Relaxed structures from a DFT study of Lu on Hf's site next to a vacancy of O in HfO2 (P21/c)

They can include metastable forms and reference structures, such as a clean host or a free molecule. Learned potentials proposed many of the starting structures, and made any amorphous part.

A periodic cell (Hf47LuO95, charge -2, net moment 1 μB), relaxed in HSE06:
143
Lattice="-4.2489 10.3633 -5.2169 4.2489 10.3633 5.2169 11.0918 -5.1816 -5.2374" pbc="T T T"
Lu 7.821 5.318 -8.945
O 6.142 6.529 -7.92
O 6.587 3.785 -7.714
O 6.673 9.027 -7.735
O 8.47 0.856 -7.031
O 3.359 6.034 -7.042
O 8.527 6.04 -6.994
O 8.475 11.238 -7.038
Hf 5.092 4.97 -6.769
Hf 5.089 10.125 -6.76
Hf 7.31 2.374 -6.325
Hf 2.175 7.547 -6.307
Hf 7.316 7.519 -6.337
O 9.021 -1.717 -6.044
O 3.908 3.456 -6.031
O 8.997 3.478 -5.989
O 3.926 8.619 -6.045
O 9.028 8.641 -6.042
O -1.242 8.675 -5.975
O 10.821 -3.893 -5.409
O 5.743 1.254 -5.351
O 0.66 6.39 -5.351
O 10.836 11.601 -5.357
O 10.839 1.259 -5.34
O 5.748 6.425 -5.333
O 10.876 6.449 -5.328
O 5.725 11.609 -5.342
O 0.621 11.662 -5.35
O 1.183 9.077 -5.154
O 6.219 3.923 -5.109
O 6.226 9.101 -5.123
O 8.045 1.715 -4.417
O 2.952 6.89 -4.428
O 8.048 6.905 -4.419
O 2.915 12.081 -4.424
O 8.037 12.073 -4.435
O -2.16 12.172 -4.442
Hf 9.795 -2.409 -4.15
Hf 9.773 7.979 -4.156
Hf 9.757 13.164 -4.155
Hf 4.654 2.811 -4.144
Hf 9.761 2.812 -4.14
Hf 4.644 7.997 -4.148
Hf -0.508 8.13 -4.065
Hf -0.462 13.184 -4.143
Hf 4.627 13.156 -4.141
Hf 6.879 0.208 -3.701
Hf 11.984 0.217 -3.711
Hf 1.745 5.414 -3.708
Hf 6.87 5.4 -3.706
Hf 11.982 5.401 -3.721
Hf 1.671 10.557 -3.706
Hf 6.868 10.569 -3.71
Hf 11.995 10.591 -3.721
Hf 6.869 15.758 -3.705
O 8.6 -0.886 -3.43
O 3.479 4.315 -3.429
O 8.582 4.312 -3.408
O 3.466 9.49 -3.425
O 8.588 9.485 -3.427
O 3.477 14.68 -3.425
O 8.573 14.668 -3.438
O 10.411 11.666 -2.753
O 5.312 1.333 -2.733
O 10.416 1.332 -2.733
O 0.204 6.53 -2.711
O 5.314 6.527 -2.731
O 10.41 6.51 -2.734
O 5.308 11.696 -2.736
O 0.202 11.758 -2.694
O 5.298 16.881 -2.741
O 5.782 -1.336 -2.513
O 5.789 3.85 -2.508
O 10.889 3.848 -2.508
O 0.671 3.854 -2.5
O 0.734 9.037 -2.464
O 5.787 9.033 -2.509
O 10.9 9.016 -2.515
O 0.685 14.242 -2.49
O 5.78 14.205 -2.502
O 2.505 0.879 -1.81
O 7.623 0.858 -1.817
O 2.517 6.067 -1.822
O 7.612 6.056 -1.807
O 12.719 6.053 -1.833
O 2.501 11.242 -1.811
O 7.62 11.231 -1.825
O 2.511 16.421 -1.802
Hf 4.215 -0.216 -1.482
Hf -0.89 4.973 -1.526
Hf 4.226 4.976 -1.54
Hf 9.33 4.968 -1.529
Hf -0.899 10.111 -1.546
Hf 4.195 10.15 -1.549
Hf 9.342 10.148 -1.547
Hf -0.895 15.328 -1.523
Hf 4.225 15.33 -1.521
Hf 1.336 2.381 -1.079
Hf 6.442 2.367 -1.096
Hf 11.539 2.372 -1.098
Hf 1.317 7.548 -1.087
Hf 6.437 7.566 -1.092
Hf 11.562 7.557 -1.1
Hf 1.325 12.74 -1.088
Hf 6.442 12.735 -1.095
Hf 1.316 17.926 -1.073
O 3.056 3.493 -0.829
O 8.158 3.456 -0.816
O 13.224 3.479 -0.823
O 3.049 8.641 -0.803
O 8.154 8.654 -0.806
O 3.053 13.826 -0.805
O 4.874 6.45 -0.118
O 9.986 6.441 -0.126
O 4.878 11.614 -0.129
O 0.182 19.408 0.047
O 0.24 3.942 0.109
O 5.369 3.948 0.1
O 10.451 3.921 0.105
O 0.247 9.09 0.128
O 5.359 9.108 0.102
O 10.468 9.107 0.097
O 0.246 14.291 0.115
O 5.366 14.263 0.115
O 2.072 6.899 0.802
O 7.184 6.908 0.795
O 12.297 6.899 0.785
O 2.086 12.078 0.805
O 7.195 12.068 0.788
O 2.026 17.32 0.835
Hf 3.788 7.994 1.079
Hf 8.9 7.998 1.082
Hf 3.796 13.167 1.083
Hf 6.008 5.403 1.524
Hf 6.011 10.575 1.519
O 2.626 4.343 1.8
O 2.608 9.491 1.803
O 7.716 9.475 1.831
O 2.622 14.685 1.795
O 4.443 6.53 2.495
O 4.451 11.693 2.472
O 4.925 9.036 2.704
Hf 3.354 10.148 3.695

A periodic cell (Hf47LuO95, charge -1), relaxed in HSE06:
143
Lattice="-4.2489 10.3633 -5.2169 4.2489 10.3633 5.2169 11.0918 -5.1816 -5.2374" pbc="T T T"
Lu 7.72 5.347 -8.962
O 6.104 6.55 -7.906
O 6.599 3.781 -7.731
O 6.668 9.04 -7.733
O 8.485 11.244 -7.05
O 8.483 0.867 -7.041
O 3.346 6.033 -7.024
O 8.496 6.06 -6.972
Hf 5.09 4.971 -6.766
Hf 5.089 10.141 -6.757
Hf 7.298 2.365 -6.323
Hf 7.305 7.539 -6.326
Hf 2.193 7.552 -6.312
O 9.013 -1.717 -6.037
O 9.016 3.449 -6.033
O 3.907 3.46 -6.03
O 3.912 8.635 -6.035
O -1.226 8.661 -6.009
O 9.02 8.656 -6.035
O 10.822 -3.916 -5.399
O 5.736 1.255 -5.343
O 10.853 1.257 -5.35
O 0.633 6.426 -5.342
O 5.733 6.431 -5.323
O 10.862 6.447 -5.342
O 0.63 11.616 -5.338
O 5.724 11.621 -5.348
O 10.847 11.626 -5.349
O 6.223 3.925 -5.12
O 1.107 9.103 -5.116
O 6.212 9.11 -5.116
O 8.038 12.066 -4.451
O 8.045 1.715 -4.422
O 2.931 6.911 -4.417
O 8.033 6.922 -4.406
O 2.932 12.086 -4.422
O -2.161 12.156 -4.447
Hf 9.763 2.806 -4.152
Hf 9.762 7.988 -4.152
Hf 9.766 13.174 -4.152
Hf 9.775 -2.394 -4.144
Hf 4.656 2.81 -4.147
Hf -0.45 7.986 -4.126
Hf 4.655 7.988 -4.142
Hf -0.471 13.171 -4.147
Hf 4.65 13.166 -4.146
Hf 6.876 0.211 -3.703
Hf 11.986 0.214 -3.716
Hf 1.761 5.395 -3.699
Hf 6.871 5.4 -3.708
Hf 11.982 5.399 -3.715
Hf 1.756 10.574 -3.694
Hf 6.872 10.578 -3.712
Hf 11.988 10.581 -3.716
Hf 6.869 15.76 -3.708
O 8.594 -0.877 -3.425
O 3.486 4.321 -3.431
O 8.589 4.315 -3.43
O -1.549 9.462 -3.379
O 3.489 9.503 -3.425
O 8.587 9.491 -3.422
O 3.479 14.676 -3.425
O 8.579 14.681 -3.436
O 5.308 1.334 -2.733
O 10.418 1.333 -2.739
O 0.194 6.514 -2.721
O 5.307 6.522 -2.726
O 10.403 6.512 -2.741
O 0.203 11.704 -2.721
O 5.31 11.698 -2.735
O 10.42 11.661 -2.742
O 5.299 16.881 -2.733
O 5.785 -1.337 -2.505
O 5.789 3.846 -2.511
O 10.894 3.845 -2.516
O 0.676 3.856 -2.5
O 0.736 9.025 -2.488
O 5.788 9.028 -2.497
O 10.898 9.017 -2.515
O 0.677 14.218 -2.493
O 5.783 14.207 -2.508
O 2.513 0.878 -1.817
O 7.614 0.862 -1.814
O 7.608 6.045 -1.808
O 12.7 6.047 -1.824
O 2.509 6.058 -1.816
O 2.512 11.24 -1.811
O 7.618 11.235 -1.822
O 2.499 16.406 -1.805
Hf 4.218 -0.219 -1.526
Hf -0.894 4.96 -1.52
Hf 4.23 4.974 -1.533
Hf 9.333 4.966 -1.54
Hf -0.906 10.145 -1.528
Hf 4.222 10.148 -1.529
Hf 9.336 10.147 -1.543
Hf -0.894 15.331 -1.524
Hf 4.218 15.327 -1.532
Hf 1.338 2.375 -1.078
Hf 6.439 2.374 -1.095
Hf 11.556 2.371 -1.103
Hf 1.332 7.559 -1.089
Hf 6.439 7.556 -1.088
Hf 11.552 7.557 -1.1
Hf 1.326 12.739 -1.088
Hf 6.445 12.74 -1.097
Hf 1.313 17.927 -1.081
O 3.061 3.48 -0.832
O 8.16 3.455 -0.821
O 13.26 3.471 -0.82
O 3.058 8.64 -0.806
O 8.154 8.643 -0.811
O 3.049 13.822 -0.808
O 4.873 6.44 -0.114
O 9.979 6.439 -0.127
O 4.88 11.618 -0.126
O 0.237 3.931 0.11
O 5.368 3.93 0.1
O 10.463 3.927 0.097
O 0.236 9.106 0.114
O 5.355 9.106 0.124
O 10.463 9.11 0.1
O 0.244 14.293 0.113
O 5.359 14.283 0.107
O 2.072 6.905 0.8
O 7.182 6.902 0.8
O 12.284 6.909 0.794
O 2.077 12.08 0.802
O 7.188 12.08 0.792
O 2.068 17.265 0.802
Hf 3.782 7.993 1.091
Hf 8.899 7.988 1.075
Hf 3.792 13.169 1.084
Hf 6.005 5.395 1.522
Hf 6.008 10.586 1.523
O 2.628 4.337 1.798
O 2.605 9.488 1.798
O 7.722 9.486 1.806
O 2.613 14.669 1.807
O 4.445 6.526 2.494
O 4.452 11.702 2.475
O 4.917 9.043 2.76
Hf 3.343 10.148 3.708

A periodic cell (Hf47LuO95, net moment 1 μB), relaxed in HSE06:
143
Lattice="-4.2489 10.3633 -5.2169 4.2489 10.3633 5.2169 11.0918 -5.1816 -5.2374" pbc="T T T"
Lu 7.714 5.342 -8.927
O 6.107 6.556 -7.903
O 6.608 3.813 -7.716
O 6.662 9.045 -7.732
O 8.557 6.153 -7.057
O 8.492 11.246 -7.063
O 8.474 0.875 -7.043
O 3.347 6.042 -7.032
Hf 5.079 4.975 -6.754
Hf 5.088 10.141 -6.755
Hf 7.291 2.375 -6.317
Hf 2.192 7.559 -6.317
Hf 7.304 7.552 -6.321
O 9.029 -1.715 -6.037
O 3.9 3.467 -6.015
O 9.007 3.483 -6.048
O -1.202 8.628 -6.036
O 3.911 8.638 -6.032
O 9.003 8.682 -5.999
O 10.938 -3.878 -5.373
O 10.848 1.259 -5.352
O 5.732 1.256 -5.338
O 0.634 6.435 -5.343
O 5.738 6.433 -5.32
O 10.864 6.439 -5.345
O 0.609 11.629 -5.328
O 5.728 11.619 -5.349
O 10.844 11.592 -5.348
O 6.215 3.925 -5.107
O 1.111 9.111 -5.119
O 6.214 9.109 -5.116
O 8.048 1.719 -4.432
O 2.937 6.902 -4.421
O 8.049 6.892 -4.427
O 2.925 12.086 -4.424
O 8.042 12.065 -4.446
Hf 9.761 2.813 -4.156
Hf 9.747 13.16 -4.158
Hf 9.779 -2.38 -4.139
Hf 4.65 2.805 -4.138
Hf -0.453 7.989 -4.137
Hf 4.656 7.984 -4.142
Hf 9.762 7.986 -4.146
Hf -0.385 13.206 -4.125
Hf 4.651 13.166 -4.145
Hf 6.875 0.213 -3.707
Hf 11.984 0.214 -3.715
Hf 1.76 5.406 -3.709
Hf 6.868 5.397 -3.7
Hf 11.986 5.395 -3.712
Hf 1.761 10.568 -3.695
Hf 6.87 10.573 -3.707
Hf 11.979 10.578 -3.719
Hf 6.872 15.759 -3.711
O 8.593 -0.877 -3.427
O 3.461 4.294 -3.395
O 8.583 4.307 -3.421
O -1.518 9.533 -3.434
O 3.486 9.498 -3.425
O 8.581 9.48 -3.408
O 3.48 14.679 -3.426
O 8.579 14.669 -3.425
O 5.305 1.331 -2.725
O 10.418 1.336 -2.746
O 0.195 6.518 -2.726
O 5.294 6.507 -2.718
O 10.424 6.51 -2.734
O 0.202 11.72 -2.731
O 5.306 11.693 -2.736
O 10.412 11.681 -2.741
O 5.302 16.882 -2.737
O 5.785 -1.333 -2.507
O 5.776 3.844 -2.495
O 10.893 3.849 -2.518
O 0.665 3.86 -2.517
O 0.724 9.03 -2.485
O 5.787 9.021 -2.505
O 10.901 9.024 -2.514
O 0.682 14.225 -2.501
O 5.785 14.205 -2.51
O 2.477 0.869 -1.755
O 7.617 0.866 -1.82
O 2.498 6.041 -1.809
O 7.614 6.055 -1.811
O 12.745 6.064 -1.831
O 2.504 11.232 -1.812
O 7.617 11.239 -1.818
O 2.503 16.409 -1.805
Hf 4.21 -0.215 -1.52
Hf -0.909 4.979 -1.525
Hf 4.211 4.964 -1.525
Hf 9.333 4.967 -1.537
Hf 4.221 10.148 -1.533
Hf 9.333 10.146 -1.538
Hf -0.891 10.158 -1.536
Hf -0.902 15.32 -1.516
Hf 4.227 15.332 -1.536
Hf 1.299 2.422 -1.159
Hf 6.448 2.365 -1.1
Hf 11.545 2.373 -1.112
Hf 1.33 7.559 -1.087
Hf 6.44 7.559 -1.092
Hf 11.562 7.556 -1.102
Hf 1.329 12.736 -1.084
Hf 6.442 12.74 -1.094
Hf 1.315 17.923 -1.084
O 3.032 3.433 -0.757
O 8.152 3.46 -0.817
O 13.227 3.484 -0.821
O 3.053 8.638 -0.805
O 8.156 8.648 -0.805
O 3.047 13.824 -0.817
O 4.878 6.435 -0.115
O 9.991 6.443 -0.126
O 4.877 11.62 -0.128
O 0.183 19.403 0.047
O 0.258 3.927 0.104
O 5.356 3.933 0.114
O 10.457 3.925 0.096
O 0.242 9.102 0.115
O 5.359 9.111 0.105
O 10.473 9.108 0.099
O 0.247 14.276 0.111
O 5.354 14.291 0.102
O 2.085 6.881 0.794
O 7.184 6.918 0.803
O 12.314 6.89 0.779
O 2.078 12.075 0.793
O 7.176 12.086 0.809
O 2.058 17.281 0.81
Hf 3.79 7.986 1.08
Hf 8.906 7.998 1.078
Hf 3.78 13.174 1.063
Hf 6.024 5.418 1.529
Hf 6.004 10.574 1.516
O 2.582 4.233 1.822
O 2.612 9.483 1.813
O 7.728 9.509 1.806
O 2.611 14.679 1.799
O 4.44 6.518 2.494
O 4.44 11.705 2.467
O 4.929 9.034 2.703
Hf 3.362 10.14 3.693

A periodic cell (Hf47LuO95, charge +1), relaxed in HSE06:
143
Lattice="-4.2489 10.3633 -5.2169 4.2489 10.3633 5.2169 11.0918 -5.1816 -5.2374" pbc="T T T"
Lu 7.595 5.432 -8.974
O 6.106 6.57 -7.909
O 6.618 3.804 -7.717
O 6.667 9.045 -7.73
O 8.539 6.014 -7.07
O 8.488 11.244 -7.052
O 8.48 0.858 -7.029
O 3.361 6.029 -7.036
Hf 5.096 10.154 -6.759
Hf 5.084 4.955 -6.746
Hf 7.308 2.376 -6.327
Hf 7.312 7.544 -6.324
Hf 2.241 7.565 -6.345
O 9.043 3.479 -6.113
O 9.009 -1.706 -6.045
O 3.901 3.462 -6.022
O 3.931 8.637 -6.042
O 9.03 8.638 -6.035
O -1.3 8.827 -5.797
O 10.798 -3.871 -5.398
O 10.845 1.266 -5.361
O 5.744 1.257 -5.343
O 0.63 6.435 -5.348
O 5.744 6.429 -5.327
O 10.88 6.468 -5.286
O 0.633 11.614 -5.328
O 5.726 11.616 -5.344
O 10.889 11.613 -5.346
O 6.222 3.918 -5.114
O 1.14 9.08 -5.14
O 6.226 9.092 -5.121
O 8.069 6.878 -4.456
O -2.107 12.041 -4.477
O 8.051 1.741 -4.431
O 2.931 6.889 -4.438
O 2.925 12.079 -4.413
O 8.041 12.064 -4.444
Hf 9.754 -2.359 -4.153
Hf 9.765 2.805 -4.16
Hf -0.34 7.82 -4.233
Hf 9.743 13.156 -4.152
Hf 4.664 2.79 -4.148
Hf 4.651 7.98 -4.139
Hf 9.755 8.009 -4.128
Hf -0.475 13.177 -4.141
Hf 4.652 13.169 -4.148
Hf 6.878 0.221 -3.709
Hf 11.984 0.207 -3.71
Hf 1.813 5.352 -3.683
Hf 6.871 5.395 -3.71
Hf 12.006 5.412 -3.674
Hf 1.739 10.594 -3.713
Hf 6.858 10.574 -3.71
Hf 11.988 10.581 -3.697
Hf 6.878 15.756 -3.718
O 8.594 -0.852 -3.43
O 3.497 4.287 -3.401
O 8.603 4.32 -3.449
O 3.418 9.459 -3.41
O 8.568 9.478 -3.409
O 3.465 14.674 -3.407
O 8.596 14.68 -3.435
O 5.305 1.327 -2.728
O 10.418 1.343 -2.749
O 0.248 6.487 -2.722
O 5.306 6.516 -2.728
O 10.416 6.532 -2.722
O 0.161 11.705 -2.694
O 5.284 11.687 -2.737
O 10.414 11.679 -2.742
O 5.313 16.878 -2.731
O 0.305 9.073 -2.639
O 5.788 -1.33 -2.516
O 0.682 3.834 -2.504
O 5.802 3.843 -2.502
O 10.896 3.853 -2.522
O 5.759 9.03 -2.513
O 10.9 9.045 -2.512
O 0.685 14.229 -2.482
O 5.786 14.199 -2.523
O 2.534 0.909 -1.859
O 7.617 0.871 -1.817
O 2.526 6.061 -1.808
O 7.621 6.066 -1.832
O 12.722 6.057 -1.814
O 2.451 11.207 -1.809
O 7.613 11.243 -1.838
O 2.536 16.482 -1.777
Hf 4.227 15.315 -1.559
Hf 4.223 -0.203 -1.527
Hf -0.893 4.953 -1.524
Hf 4.246 4.966 -1.514
Hf 9.332 4.972 -1.543
Hf 4.201 10.148 -1.535
Hf 9.328 10.157 -1.534
Hf -0.894 15.332 -1.52
Hf -0.859 10.26 -1.366
Hf 1.347 2.365 -1.084
Hf 6.447 2.378 -1.095
Hf 11.546 2.379 -1.11
Hf 1.317 7.535 -1.08
Hf 6.44 7.559 -1.094
Hf 11.542 7.568 -1.093
Hf 6.441 12.73 -1.101
Hf 1.346 12.773 -1.075
Hf 1.302 17.964 -1.064
O 3.046 3.492 -0.8
O 8.155 3.465 -0.813
O 13.235 3.469 -0.825
O 2.994 8.66 -0.815
O 8.135 8.671 -0.791
O 3.06 13.822 -0.817
O 4.872 6.447 -0.11
O 9.979 6.436 -0.125
O 4.869 11.624 -0.129
O 0.241 3.935 0.112
O 5.364 3.935 0.115
O 10.462 3.923 0.093
O 0.26 9.126 0.112
O 5.325 9.106 0.094
O 10.458 9.11 0.099
O 0.242 14.29 0.127
O 5.366 14.295 0.096
O 0.174 19.429 0.06
O 2.062 6.894 0.768
O 7.188 6.886 0.781
O 12.281 6.92 0.794
O 7.203 12.049 0.768
O 2.086 12.098 0.812
O 2.053 17.387 0.903
Hf 3.783 7.987 1.076
Hf 8.9 7.982 1.075
Hf 3.808 13.167 1.085
Hf 6.002 5.412 1.532
Hf 6.007 10.575 1.514
O 2.612 4.31 1.813
O 2.611 9.486 1.811
O 2.638 14.708 1.78
O 7.685 9.42 1.871
O 4.44 6.528 2.501
O 4.452 11.683 2.479
O 4.928 9.03 2.713
Hf 3.347 10.146 3.692

A periodic cell (Hf47LuO95, net moment 1 μB), relaxed in HSE06:
143
Lattice="-4.2489 10.3633 -5.2169 4.2489 10.3633 5.2169 11.0918 -5.1816 -5.2374" pbc="T T T"
Lu 7.708 5.375 -8.948
O 6.126 6.544 -7.914
O 6.602 3.791 -7.715
O 6.665 9.036 -7.733
O 8.471 0.85 -7.032
O 3.352 6.039 -7.03
O 8.526 6.038 -7.009
O 8.48 11.239 -7.047
Hf 5.087 4.964 -6.758
Hf 5.091 10.143 -6.762
Hf 7.302 2.368 -6.331
Hf 7.31 7.536 -6.327
Hf 2.205 7.559 -6.321
O 9.043 3.452 -6.095
O 9.014 -1.718 -6.041
O 3.903 3.462 -6.028
O 3.911 8.64 -6.036
O 9.024 8.644 -6.035
O -1.259 8.735 -5.912
O 10.817 -3.891 -5.394
O 10.848 1.26 -5.357
O 5.739 1.255 -5.347
O 5.736 6.431 -5.328
O 10.866 6.448 -5.326
O 0.603 6.458 -5.329
O 0.636 11.623 -5.341
O 5.727 11.616 -5.347
O 10.865 11.602 -5.349
O 6.222 3.922 -5.117
O 1.11 9.104 -5.114
O 6.215 9.1 -5.122
O -2.122 12.095 -4.466
O 8.047 1.731 -4.43
O 2.926 6.9 -4.429
O 8.046 6.904 -4.427
O 2.93 12.085 -4.421
O 8.038 12.071 -4.439
Hf 9.765 2.804 -4.158
Hf -0.41 7.929 -4.152
Hf 9.748 13.161 -4.154
Hf 9.773 -2.388 -4.149
Hf 4.656 2.803 -4.15
Hf 4.651 7.985 -4.144
Hf 9.757 7.996 -4.142
Hf -0.467 13.177 -4.149
Hf 4.651 13.172 -4.146
Hf 6.88 0.216 -3.708
Hf 11.985 0.211 -3.714
Hf 1.776 5.38 -3.691
Hf 6.87 5.397 -3.711
Hf 11.994 5.403 -3.696
Hf 1.752 10.592 -3.708
Hf 6.862 10.574 -3.713
Hf 11.985 10.576 -3.708
Hf 6.871 15.759 -3.71
O 8.594 -0.87 -3.43
O 3.485 4.308 -3.419
O 8.596 4.318 -3.446
O 3.453 9.481 -3.417
O 8.578 9.486 -3.42
O 3.47 14.677 -3.413
O 8.582 14.676 -3.433
O 5.307 1.332 -2.735
O 10.415 1.337 -2.747
O 0.207 6.497 -2.721
O 5.305 6.52 -2.729
O 10.413 6.52 -2.733
O 0.182 11.694 -2.719
O 5.296 11.694 -2.738
O 10.411 11.671 -2.746
O 5.301 16.881 -2.727
O 5.783 -1.332 -2.505
O 0.675 3.842 -2.504
O 5.791 3.847 -2.509
O 10.892 3.848 -2.519
O 0.547 9.024 -2.54
O 5.774 9.029 -2.511
O 10.897 9.029 -2.513
O 0.68 14.219 -2.491
O 5.781 14.207 -2.513
O 2.517 0.89 -1.84
O 7.617 0.869 -1.819
O 2.511 6.063 -1.815
O 7.613 6.053 -1.82
O 12.719 6.052 -1.821
O 2.482 11.224 -1.812
O 7.611 11.236 -1.828
O 2.512 16.444 -1.791
Hf 4.217 -0.206 -1.528
Hf -0.897 4.954 -1.521
Hf 4.233 4.972 -1.528
Hf 9.332 4.97 -1.543
Hf 4.212 10.149 -1.535
Hf -0.871 10.194 -1.452
Hf 9.33 10.151 -1.539
Hf -0.898 15.327 -1.523
Hf 4.217 15.329 -1.54
Hf 1.338 2.369 -1.082
Hf 6.444 2.379 -1.102
Hf 11.544 2.375 -1.108
Hf 1.318 7.55 -1.088
Hf 6.439 7.558 -1.095
Hf 11.55 7.56 -1.096
Hf 6.442 12.737 -1.101
Hf 1.333 12.753 -1.083
Hf 1.304 17.944 -1.074
O 3.052 3.488 -0.818
O 8.158 3.462 -0.819
O 13.232 3.472 -0.823
O 3.021 8.654 -0.812
O 8.147 8.653 -0.805
O 3.05 13.823 -0.813
O 4.87 6.447 -0.116
O 9.979 6.437 -0.125
O 4.872 11.625 -0.129
O 0.241 3.932 0.111
O 5.367 3.938 0.103
O 10.46 3.925 0.096
O 0.25 9.113 0.117
O 5.341 9.109 0.095
O 10.461 9.108 0.101
O 0.243 14.282 0.119
O 5.356 14.301 0.099
O 0.185 19.413 0.056
O 2.064 6.903 0.787
O 7.182 6.897 0.79
O 12.286 6.909 0.793
O 2.077 12.088 0.805
O 7.19 12.071 0.779
O 2.049 17.338 0.865
Hf 3.783 7.99 1.077
Hf 8.899 7.986 1.075
Hf 3.797 13.168 1.082
Hf 6.002 5.406 1.526
Hf 6.005 10.579 1.512
O 2.619 4.322 1.803
O 2.61 9.49 1.807
O 7.707 9.461 1.83
O 2.623 14.688 1.791
O 4.438 6.525 2.496
O 4.447 11.689 2.476
O 4.927 9.031 2.706
Hf 3.351 10.146 3.696

A periodic cell (Hf47LuO95, charge -1), relaxed in HSE06:
143
Lattice="-4.2489 10.3633 -5.2169 4.2489 10.3633 5.2169 11.0918 -5.1816 -5.2374" pbc="T T T"
Lu 7.788 5.429 -8.974
O 6.118 6.559 -7.908
O 6.607 3.805 -7.717
O 6.661 9.052 -7.729
O 8.487 11.246 -7.052
O 8.48 0.877 -7.047
O 3.353 6.042 -7.032
O 8.535 6.104 -7.003
Hf 5.1 4.973 -6.769
Hf 5.086 10.144 -6.756
Hf 7.296 2.376 -6.326
Hf 7.308 7.55 -6.329
Hf 2.194 7.552 -6.313
O 9.011 -1.707 -6.034
O 3.908 3.467 -6.026
O 9.013 3.466 -6.036
O -1.201 8.629 -6.031
O 3.91 8.638 -6.031
O 9.013 8.669 -6.016
O 10.853 -3.884 -5.399
O 10.85 1.269 -5.352
O 5.736 1.257 -5.344
O 0.637 6.423 -5.342
O 5.74 6.434 -5.325
O 10.864 6.443 -5.343
O 0.625 11.616 -5.335
O 5.734 11.621 -5.347
O 10.849 11.6 -5.35
O 6.221 3.927 -5.112
O 1.11 9.103 -5.112
O 6.214 9.112 -5.117
O 8.045 1.718 -4.427
O 2.934 6.904 -4.417
O 8.04 6.91 -4.415
O 2.936 12.08 -4.426
O 8.048 12.077 -4.436
Hf 9.761 2.808 -4.153
Hf -0.501 13.145 -4.153
Hf 9.77 13.178 -4.155
Hf 9.789 -2.383 -4.145
Hf 4.654 2.808 -4.146
Hf -0.449 7.982 -4.132
Hf 4.656 7.986 -4.143
Hf 9.763 7.986 -4.147
Hf 4.651 13.167 -4.146
Hf 6.875 0.213 -3.703
Hf 11.983 0.217 -3.715
Hf 1.76 5.391 -3.698
Hf 6.87 5.4 -3.705
Hf 11.987 5.4 -3.713
Hf 1.755 10.575 -3.696
Hf 6.876 10.579 -3.71
Hf 11.985 10.578 -3.716
Hf 6.874 15.763 -3.708
O 8.59 -0.878 -3.422
O 3.476 4.306 -3.412
O 8.587 4.313 -3.425
O -1.531 9.484 -3.398
O 3.488 9.501 -3.426
O 8.586 9.487 -3.415
O 3.473 14.67 -3.424
O 8.579 14.674 -3.431
O 5.303 1.334 -2.729
O 10.416 1.337 -2.742
O 0.198 6.518 -2.723
O 5.302 6.513 -2.722
O 10.415 6.511 -2.736
O 0.192 11.703 -2.73
O 5.312 11.697 -2.738
O 10.414 11.675 -2.746
O 5.3 16.88 -2.735
O 5.782 -1.336 -2.501
O 5.786 3.845 -2.505
O 10.893 3.847 -2.515
O 0.668 3.863 -2.506
O 0.737 9.027 -2.483
O 5.789 9.024 -2.506
O 10.897 9.022 -2.51
O 0.677 14.223 -2.481
O 5.782 14.208 -2.509
O 2.486 0.861 -1.799
O 7.614 0.868 -1.816
O 2.505 6.045 -1.807
O 7.613 6.049 -1.811
O 12.729 6.057 -1.831
O 2.508 11.241 -1.816
O 7.617 11.234 -1.817
O 2.501 16.407 -1.812
Hf 4.209 -0.218 -1.519
Hf -0.896 4.966 -1.522
Hf 4.223 4.96 -1.523
Hf 9.334 4.966 -1.537
Hf -0.89 10.146 -1.527
Hf 4.223 10.149 -1.537
Hf 9.335 10.146 -1.538
Hf -0.895 15.322 -1.52
Hf 4.218 15.328 -1.534
Hf 1.337 2.378 -1.09
Hf 6.436 2.373 -1.092
Hf 11.553 2.376 -1.105
Hf 1.334 7.557 -1.088
Hf 6.439 7.554 -1.09
Hf 11.561 7.556 -1.097
Hf 1.324 12.742 -1.09
Hf 6.447 12.743 -1.097
Hf 1.316 17.924 -1.087
O 3.044 3.447 -0.803
O 8.154 3.46 -0.817
O 13.235 3.485 -0.819
O 3.056 8.643 -0.806
O 8.155 8.641 -0.81
O 3.048 13.824 -0.807
O 4.872 6.436 -0.114
O 9.986 6.44 -0.126
O 4.881 11.619 -0.133
O 0.203 19.418 0.046
O 5.343 3.922 0.1
O 10.459 3.927 0.099
O 0.23 3.952 0.104
O 0.241 9.106 0.117
O 5.36 9.108 0.099
O 10.463 9.108 0.104
O 0.244 14.279 0.12
O 5.359 14.282 0.106
O 2.078 6.896 0.799
O 7.178 6.901 0.8
O 12.302 6.901 0.786
O 2.078 12.077 0.795
O 7.184 12.085 0.797
O 2.07 17.263 0.799
Hf 3.791 7.989 1.081
Hf 8.895 7.99 1.078
Hf 3.789 13.168 1.081
Hf 5.998 5.386 1.524
Hf 6.002 10.579 1.51
O 2.603 4.288 1.808
O 2.607 9.483 1.806
O 7.726 9.499 1.8
O 2.607 14.666 1.807
O 4.438 6.519 2.494
O 4.433 11.683 2.461
O 4.93 9.028 2.695
Hf 3.364 10.147 3.691
